NTa2 (P-3m1, No. 164), isolated [10-10] wire in vacuum, 0.44 nm in diameter,, 6 atoms per unit cell, composition Ta4N2, competing nonmagnetic solution
functional: RPBE on rescaled r²SCAN geometries
remark: not checked against measurements; functionals differ widely on its moments; very sensitive to the Fermi level; another spin state competes
ballistic conductance per cross-sectional area (300 K, current along the wire): 2.48 ×10¹⁵ S/m²